Computed values

Formula & Symmetry & Case & Theory & Remark & Result \\
\hline
Ra$_{2}$CaSeO$_{6}$ (110) & #225 & 11.7 Å thick & HSE06 hybrid DFT & - & ionization energy 5.84 eV \\
Ca$_{3}$Pt$_{4}$Ga$_{4}$ & #121 & Hg$_{\mathrm{Ga}}$ defect, 1 in every 12 substituted & DFT (PBEsol) & - & density of states within about 0.4 eV of the Fermi energy 0.368 states/eV per atom \\
anti-ThCr2Si2-type La$_{2}$BiO$_{2}$ & - & Nb$_{\mathrm{La}}$ defect, 1 in every 10 substituted & DFT (PBEsol) & - & density of states within about 0.4 eV of the Fermi energy 0.298 states/eV per atom \\
MgZn$_{2}$S$_{2}$Te (100) & #44 & 4.0 Å thick & r2SCAN meta-GGA & - & γ$_{surf}$ 0.32 J m-2 \\
LiMoOsAl (110) & #216 & 4.3 Å thick & r2SCAN+SOC & - & γ$_{surf}$ 2.27 J m-2 \\
Fe2P2O7 & P21/c & - & r2SCAN0 & doubtful & calculated largest energy gap near the Fermi level 5.258 eV \\
W$_{4}$Ni$_{3}$ (010) & #8 & 6.6 Å thick & WC & doubtful: it includes the strain energy of another functional's geometry & γ$_{surf}$ 3.23 J m-2 \\
Nb$_{2}$Co$_{3}$Ag (010) & #40 & 8.3 Å thick & r2SCAN meta-GGA & - & γ$_{surf}$ 2.14 J m-2 \\